Simulation summary

formula & symmetry & functional & result \\
\hline
Nb2Se3 & C2/m & r²SCAN+rVV10 & interband ε2 (0.5 eV) 22; interband ε2 (0.75 eV) 30; interband ε2 (1 eV) 14; interband ε2 (1.25 eV) 8.1; interband ε2 (1.5 eV) 12; interband ε2 (2 eV) 12 \\
LiRh2Si & Fm-3m & r2SCAN meta-GGA & interband ε2 (3 eV) 10; interband ε2 (5 eV) 7.3 \\
tetragonal Ni2TlS2 & I4/mmm & r2SCAN meta-GGA & interband ε2 (3 eV) 6.0; interband ε2 (5 eV) 7.7 \\
orthorhombic SnIn3RhBa & Pmma & r2SCAN meta-GGA & interband ε2 (0.5 eV) 21; interband ε2 (0.75 eV) 22; interband ε2 (1 eV) 29; interband ε2 (1.25 eV) 43; interband ε2 (1.5 eV) 34; interband ε2 (2 eV) 24 \\
monoclinic Zn3CaSi2 & C2/m & r2SCAN meta-GGA & interband ε2 (3 eV) 25; interband ε2 (5 eV) 7.2 \\
Y2In3Si & Pmm2 & r2SCAN meta-GGA & interband ε2 (0.5 eV) 62; interband ε2 (0.75 eV) 32; interband ε2 (1 eV) 30; interband ε2 (1.25 eV) 30; interband ε2 (1.5 eV) 31; interband ε2 (2 eV) 25 \\
orthorhombic Bi2La3Sb & Immm & r²SCAN+rVV10 & interband ε2 (3 eV) 11; interband ε2 (5 eV) 10 \\
tetragonal Sn4Cu3PtLa2 & P-4m2 & r2SCAN meta-GGA & interband ε2 (0.5 eV) 75; interband ε2 (0.75 eV) 34; interband ε2 (1 eV) 23; interband ε2 (1.25 eV) 21; interband ε2 (1.5 eV) 19; interband ε2 (2 eV) 19 \\
PtCuAu6 & P4/mmm & r2SCAN meta-GGA & interband ε2 (3 eV) 8.9; interband ε2 (5 eV) 5.3 \\
tetragonal RhCoHf2 & P4/mmm & r2SCAN meta-GGA & interband ε2 (3 eV) 15; interband ε2 (5 eV) 13 \\
antiperovskite InDy3N & - & r2SCAN meta-GGA & interband ε2 (3 eV) 13; interband ε2 (5 eV) 7.9 \\
tetragonal Al2Co3Mo & P4/mmm & r2SCAN meta-GGA & interband ε2 (3 eV) 18; interband ε2 (5 eV) 11 \\